Simulation summary

Crystal	Space group	Case	measured	Method	Remark	Result
Sc3IrGa2Al3	P-62m	-	-	PET-OMat-S (machine-learned potential)	-	softest optical mode frequency at q = 0 (negative if unstable) 120.2 cm-1
KCuFCl2	I4/mcm	(100) surface, 7.0 Å film	-	r²SCAN	-	workfunction 6.56 eV
Au$_{7}$Pt	Fm-3m	neutral Au vacancy (next to 12 Au), 32-atom supercell, Pt-rich conditions	-	r²SCAN	-	formation energy E$_{f}$ 0.44 eV
ordered ZnZr$_{0.5}$Ti$_{0.5}$SnO$_{5}$	Cm	-	-	GGA-PBEsol	-	calculated bandgap energy 2.54 eV
Ta2Pt	I4/mmm	(101) surface, 13.7 Å film	-	EAM (force field)	-	γ$_{surf}$ 2.03 J/m2
CaCO3	P-1	-	CaCO3 (calcite, R-3c): density 2.72 g/cm³ (specific gravity)	HSE	-	lattice constant a 3.854 angstrom; lattice constant b 5.045 angstrom; unit cell dimension c 6.640 angstrom; D$_{calc}$ 2.706 g/cc; average nearest-neighbor distance 1.491 angstrom; shortest interatomic distance d$_{min}$ 1.272 angstrom
GaCuZr	Imm2	neutral Cu on the Zr site (site 2 of 2), 24 atoms per supercell, pure elements as reference	-	MACE-MPA-0 (machine-learned potential)	-	formation energy E$_{f}$ 1.85 eV
PdPt3Te8	R-3	-	-	SCAN	doubtful: it includes the strain energy of another functional's geometry	ΔH$_{f}$ -0.36 eV/atom
BiPd$_{3}$Ca$_{2}$	R-3m	-	-	PET-OMat-S (machine-learned potential)	-	Hill shear modulus 22.82 GPa; E$_{Hill}$ 62.11 GPa; C11 108.7 GPa; C12 45.58 GPa; C13 61.45 GPa; C33 121.8 GPa
MnMgRbCl$_{6}$(100)	C2	13.0 Å thin film	-	GGA-PBEsol	-	total magnetic moment per atom 0.44 Bohr magnetons per atom
PuK$_{2}$Cl$_{6}$(110)	C2/m	17.6 Å thin film	-	HSE	-	maximum site-projected spin moment 4.248 μB
Cu$_{3}$La$_{3}$Mg$_{3}$As$_{5}$P	P31m	-	-	WC	-	calculated bandgap energy 0.44 eV